First-principles data

Compound & Space group & Case & Theory & Remark & Result \\
\hline
potassium cuprate(III) & Cmcm, orthorhombic & temperature: 300, mass of: K, mass: 10.0 & Boltzmann equation in r2SCAN+U, with K's mass set to 10 & - & directionally averaged κL at 300 K from the r2SCAN+U phonon BTE with one element's mass altered 8.40 W/m-K; maximum directional κ_lat at T = 300 K from the phonon BTE with r²SCAN+U force constants and an artificial mass for one element 18.56 W/m-K; lattice thermal conductivity along the least conductive direction at 300 K (BTE, r2SCAN+U, atomic mass of one element modified) 2.46 W/m-K; r²SCAN+U Boltzmann-transport phonon thermal conductivity anisotropy factor (maximum/minimum) at 300 K with one element's atomic mass altered 7.56; average κL without isotope scattering at 300 K (r2SCAN+U BTE, one element's mass changed) 8.46 W/m-K; mean phonon Γ/ω at 300 K (r2SCAN+U BTE, atomic mass of one species altered) 3.02 % \\
delafossite AgFeO2 & R-3m & temperature: 300, mass of: Ag, mass: 23.0 & Boltzmann equation in r2SCAN+U, with Ag's mass set to 23 & without scattering by spins & directionally averaged κL at 300 K from the r2SCAN+U phonon BTE with one element's mass altered 23.09 W/m-K; maximum directional κ_lat at T = 300 K from the phonon BTE with r²SCAN+U force constants and an artificial mass for one element 28.28 W/m-K; lattice thermal conductivity along the least conductive direction at 300 K (BTE, r2SCAN+U, atomic mass of one element modified) 20.50 W/m-K; r²SCAN+U Boltzmann-transport phonon thermal conductivity anisotropy factor (maximum/minimum) at 300 K with one element's atomic mass altered 1.38; average κL without isotope scattering at 300 K (r2SCAN+U BTE, one element's mass changed) 23.21 W/m-K; κL along a at 300 K (r2SCAN+U BTE, one element's mass changed) 20.50 W/m-K \\
InMo(BO₃)₂ & R-3, rhombohedral & temperature: 300, mass of: In, mass: 96.0 & Boltzmann equation in r2SCAN+U, with In's mass set to 96 & without scattering by spins & directionally averaged κL at 300 K from the r2SCAN+U phonon BTE with one element's mass altered 22.73 W/m-K; maximum directional κ_lat at T = 300 K from the phonon BTE with r²SCAN+U force constants and an artificial mass for one element 23.80 W/m-K; lattice thermal conductivity along the least conductive direction at 300 K (BTE, r2SCAN+U, atomic mass of one element modified) 20.60 W/m-K; r²SCAN+U Boltzmann-transport phonon thermal conductivity anisotropy factor (maximum/minimum) at 300 K with one element's atomic mass altered 1.16; average κL without isotope scattering at 300 K (r2SCAN+U BTE, one element's mass changed) 23.42 W/m-K; κL along a at 300 K (r2SCAN+U BTE, one element's mass changed) 23.80 W/m-K \\
CuZn₄O₅ & I-4, tetragonal & temperature: 300, mass of: Cu, mass: 20.0 & Boltzmann equation in r2SCAN+U, with Cu's mass set to 20 & without scattering by spins & directionally averaged κL at 300 K from the r2SCAN+U phonon BTE with one element's mass altered 4.82 W/m-K; maximum directional κ_lat at T = 300 K from the phonon BTE with r²SCAN+U force constants and an artificial mass for one element 5.62 W/m-K; lattice thermal conductivity along the least conductive direction at 300 K (BTE, r2SCAN+U, atomic mass of one element modified) 4.43 W/m-K; r²SCAN+U Boltzmann-transport phonon thermal conductivity anisotropy factor (maximum/minimum) at 300 K with one element's atomic mass altered 1.27; average κL without isotope scattering at 300 K (r2SCAN+U BTE, one element's mass changed) 4.90 W/m-K; κL along a at 300 K (r2SCAN+U BTE, one element's mass changed) 4.43 W/m-K \\
AlCr(BO₃)₂ & R-3, rhombohedral & temperature: 300, mass of: Al, mass: 52.0 & Boltzmann equation in r2SCAN+U, with Al's mass set to 52 & without scattering by spins & directionally averaged κL at 300 K from the r2SCAN+U phonon BTE with one element's mass altered 34.58 W/m-K; maximum directional κ_lat at T = 300 K from the phonon BTE with r²SCAN+U force constants and an artificial mass for one element 36.13 W/m-K; lattice thermal conductivity along the least conductive direction at 300 K (BTE, r2SCAN+U, atomic mass of one element modified) 31.48 W/m-K; r²SCAN+U Boltzmann-transport phonon thermal conductivity anisotropy factor (maximum/minimum) at 300 K with one element's atomic mass altered 1.15; average κL without isotope scattering at 300 K (r2SCAN+U BTE, one element's mass changed) 35.05 W/m-K; κL along a at 300 K (r2SCAN+U BTE, one element's mass changed) 36.13 W/m-K \\
CuCo₂AuO₄ & P-6m2, hexagonal & temperature: 300, mass of: Cu, mass: 197.0 & Boltzmann equation in r2SCAN+U, with Cu's mass set to 197 & - & directionally averaged κL at 300 K from the r2SCAN+U phonon BTE with one element's mass altered 72.35 W/m-K; maximum directional κ_lat at T = 300 K from the phonon BTE with r²SCAN+U force constants and an artificial mass for one element 86.04 W/m-K; lattice thermal conductivity along the least conductive direction at 300 K (BTE, r2SCAN+U, atomic mass of one element modified) 44.95 W/m-K; r²SCAN+U Boltzmann-transport phonon thermal conductivity anisotropy factor (maximum/minimum) at 300 K with one element's atomic mass altered 1.91; average κL without isotope scattering at 300 K (r2SCAN+U BTE, one element's mass changed) 73.29 W/m-K; mean phonon Γ/ω at 300 K (r2SCAN+U BTE, atomic mass of one species altered) 1.60 % \\
brannerite cadmium metavanadate & - & temperature: 300, mass of: Cd, mass: 200.6 & Boltzmann equation in r2SCAN+U, with Cd's mass set to 200.6 & - & directionally averaged κL at 300 K from the r2SCAN+U phonon BTE with one element's mass altered 4.17 W/m-K; maximum directional κ_lat at T = 300 K from the phonon BTE with r²SCAN+U force constants and an artificial mass for one element 6.96 W/m-K; lattice thermal conductivity along the least conductive direction at 300 K (BTE, r2SCAN+U, atomic mass of one element modified) 2.51 W/m-K; r²SCAN+U Boltzmann-transport phonon thermal conductivity anisotropy factor (maximum/minimum) at 300 K with one element's atomic mass altered 2.77; average κL without isotope scattering at 300 K (r2SCAN+U BTE, one element's mass changed) 4.19 W/m-K; mean phonon Γ/ω at 300 K (r2SCAN+U BTE, atomic mass of one species altered) 3.10 % \\
Cu2Ta4O11 & C2/c & temperature: 300, mass of: Cu, mass: 7.0 & Boltzmann equation in r2SCAN+U, with Cu's mass set to 7 & - & directionally averaged κL at 300 K from the r2SCAN+U phonon BTE with one element's mass altered 2.51 W/m-K; average κL without isotope scattering at 300 K (r2SCAN+U BTE, one element's mass changed) 2.51 W/m-K; mean phonon Γ/ω at 300 K (r2SCAN+U BTE, atomic mass of one species altered) 3.40 %; relative coherence contribution to the lattice thermal conductivity at 300 K (BTE, r2SCAN+U, mass of one element modified) 27.00 %; four-phonon scattering fraction for heat-carrying phonons at 300 K (BTE, r2SCAN+U, one element's mass changed) 17.0 %; κ-weighted median phonon MFP at 300 K with mass substitution on one element (Boltzmann transport, r2SCAN with Hubbard U) 8.4 nm \\
tungsten(IV) oxide & Fm-3m, cubic & temperature: 300, mass of: O, mass: 4.0 & Boltzmann equation in r2SCAN+U, with O's mass set to 4 & without scattering by spins & directionally averaged κL at 300 K from the r2SCAN+U phonon BTE with one element's mass altered 102.53 W/m-K; maximum directional κ_lat at T = 300 K from the phonon BTE with r²SCAN+U force constants and an artificial mass for one element 102.53 W/m-K; lattice thermal conductivity along the least conductive direction at 300 K (BTE, r2SCAN+U, atomic mass of one element modified) 102.53 W/m-K; r²SCAN+U Boltzmann-transport phonon thermal conductivity anisotropy factor (maximum/minimum) at 300 K with one element's atomic mass altered 1.00; average κL without isotope scattering at 300 K (r2SCAN+U BTE, one element's mass changed) 114.20 W/m-K; κL along a at 300 K (r2SCAN+U BTE, one element's mass changed) 102.53 W/m-K \\
MgNiO₂ & R-3m, rhombohedral & temperature: 300, grain: 20, mass of: Mg, mass: 58.7 & Boltzmann equation in r2SCAN+U, with Mg's mass set to 58.7 & without scattering by spins & directionally averaged κL at 300 K from the r2SCAN+U phonon BTE with one element's mass altered 25.62 W/m-K; maximum directional κ_lat at T = 300 K from the phonon BTE with r²SCAN+U force constants and an artificial mass for one element 26.48 W/m-K; lattice thermal conductivity along the least conductive direction at 300 K (BTE, r2SCAN+U, atomic mass of one element modified) 25.19 W/m-K; r²SCAN+U Boltzmann-transport phonon thermal conductivity anisotropy factor (maximum/minimum) at 300 K with one element's atomic mass altered 1.05; average κL without isotope scattering at 300 K (r2SCAN+U BTE, one element's mass changed) 26.72 W/m-K; κL along a at 300 K (r2SCAN+U BTE, one element's mass changed) 25.19 W/m-K \\
rhodium orthovanadate & Cmcm, orthorhombic & temperature: 300, grain: 50, mass of: Rh, mass: 204.0 & Boltzmann equation in r2SCAN+U, with Rh's mass set to 204 & - & directionally averaged κL at 300 K from the r2SCAN+U phonon BTE with one element's mass altered 35.32 W/m-K; maximum directional κ_lat at T = 300 K from the phonon BTE with r²SCAN+U force constants and an artificial mass for one element 47.56 W/m-K; lattice thermal conductivity along the least conductive direction at 300 K (BTE, r2SCAN+U, atomic mass of one element modified) 28.86 W/m-K; r²SCAN+U Boltzmann-transport phonon thermal conductivity anisotropy factor (maximum/minimum) at 300 K with one element's atomic mass altered 1.65; average κL without isotope scattering at 300 K (r2SCAN+U BTE, one element's mass changed) 35.34 W/m-K; mean phonon Γ/ω at 300 K (r2SCAN+U BTE, atomic mass of one species altered) 0.70 % \\
Ag₂Mg₂Fe(AsO₄)₃ & C2/c, monoclinic & temperature: 300, mass of: As, mass: 31.0 & Boltzmann equation in r2SCAN+U, with As's mass set to 31 & without scattering by spins & directionally averaged κL at 300 K from the r2SCAN+U phonon BTE with one element's mass altered 1.81 W/m-K; maximum directional κ_lat at T = 300 K from the phonon BTE with r²SCAN+U force constants and an artificial mass for one element 2.28 W/m-K; lattice thermal conductivity along the least conductive direction at 300 K (BTE, r2SCAN+U, atomic mass of one element modified) 1.26 W/m-K; r²SCAN+U Boltzmann-transport phonon thermal conductivity anisotropy factor (maximum/minimum) at 300 K with one element's atomic mass altered 1.82; average κL without isotope scattering at 300 K (r2SCAN+U BTE, one element's mass changed) 1.82 W/m-K; κL along a at 300 K (r2SCAN+U BTE, one element's mass changed) 1.90 W/m-K \\
nickel(II) stannate & R3c, rhombohedral & temperature: 300, mass of: Sn, mass: 195.1 & Boltzmann equation in r2SCAN+U, with Sn's mass set to 195.1 & without scattering by spins & directionally averaged κL at 300 K from the r2SCAN+U phonon BTE with one element's mass altered 19.61 W/m-K; maximum directional κ_lat at T = 300 K from the phonon BTE with r²SCAN+U force constants and an artificial mass for one element 22.14 W/m-K; lattice thermal conductivity along the least conductive direction at 300 K (BTE, r2SCAN+U, atomic mass of one element modified) 18.35 W/m-K; r²SCAN+U Boltzmann-transport phonon thermal conductivity anisotropy factor (maximum/minimum) at 300 K with one element's atomic mass altered 1.21; average κL without isotope scattering at 300 K (r2SCAN+U BTE, one element's mass changed) 20.26 W/m-K; κL along a at 300 K (r2SCAN+U BTE, one element's mass changed) 18.35 W/m-K \\
TlTiVO₅ & Pna2₁, orthorhombic & temperature: 300, mass of: Tl, mass: 39.0 & Boltzmann equation in r2SCAN+U, with Tl's mass set to 39 & - & directionally averaged κL at 300 K from the r2SCAN+U phonon BTE with one element's mass altered 0.99 W/m-K; maximum directional κ_lat at T = 300 K from the phonon BTE with r²SCAN+U force constants and an artificial mass for one element 1.06 W/m-K; lattice thermal conductivity along the least conductive direction at 300 K (BTE, r2SCAN+U, atomic mass of one element modified) 0.92 W/m-K; r²SCAN+U Boltzmann-transport phonon thermal conductivity anisotropy factor (maximum/minimum) at 300 K with one element's atomic mass altered 1.15; average κL without isotope scattering at 300 K (r2SCAN+U BTE, one element's mass changed) 1.00 W/m-K; mean phonon Γ/ω at 300 K (r2SCAN+U BTE, atomic mass of one species altered) 5.40 % \\
Lu₇BiMo₄O₂₄ & P2, monoclinic & temperature: 300, mass of: Bi, mass: 175.0 & Boltzmann equation in r2SCAN+U, with Bi's mass set to 175 & - & directionally averaged κL at 300 K from the r2SCAN+U phonon BTE with one element's mass altered 2.31 W/m-K; maximum directional κ_lat at T = 300 K from the phonon BTE with r²SCAN+U force constants and an artificial mass for one element 2.67 W/m-K; lattice thermal conductivity along the least conductive direction at 300 K (BTE, r2SCAN+U, atomic mass of one element modified) 2.05 W/m-K; r²SCAN+U Boltzmann-transport phonon thermal conductivity anisotropy factor (maximum/minimum) at 300 K with one element's atomic mass altered 1.31; average κL without isotope scattering at 300 K (r2SCAN+U BTE, one element's mass changed) 2.31 W/m-K; mean phonon Γ/ω at 300 K (r2SCAN+U BTE, atomic mass of one species altered) 3.06 % \\
Pb3Mg2GeV2O12 & I41/acd & temperature: 300, mass of: Mg, mass: 65.4 & Boltzmann equation in r2SCAN+U, with Mg's mass set to 65.4 & - & directionally averaged κL at 300 K from the r2SCAN+U phonon BTE with one element's mass altered 0.92 W/m-K; maximum directional κ_lat at T = 300 K from the phonon BTE with r²SCAN+U force constants and an artificial mass for one element 0.94 W/m-K; lattice thermal conductivity along the least conductive direction at 300 K (BTE, r2SCAN+U, atomic mass of one element modified) 0.88 W/m-K; r²SCAN+U Boltzmann-transport phonon thermal conductivity anisotropy factor (maximum/minimum) at 300 K with one element's atomic mass altered 1.07; average κL without isotope scattering at 300 K (r2SCAN+U BTE, one element's mass changed) 0.92 W/m-K; mean phonon Γ/ω at 300 K (r2SCAN+U BTE, atomic mass of one species altered) 4.92 % \\